Computed values

MgZn2O3 [#156], +3% biaxial strain in the (0001) plane | DFT-PBEsol | energy relative to the unstrained cell 15.97 meV/atom | mean in-plane stress, positive in tension 7.178 GPa
AgSc2AsSe2 [I-4m2], +1% uniaxial strain along [100] | DFT-r2SCAN | energy relative to the unstrained cell 0.254 meV/atom | uniaxial stress, positive in tension 0.295 GPa
Zn4SeS2Te [#82], +2% biaxial strain in the (100) plane, other dimensions held | Stillinger-Weber (force field) | energy relative to the unstrained cell 10.08 meV/atom | mean in-plane stress, positive in tension 3.403 GPa
1T-VSe2, +4.5% shear strain between [1-100] and [11-20] | DFT (LDA) (remark: doubtful) | energy relative to the unstrained cell 7.350 meV/atom | shear stress 2.891 GPa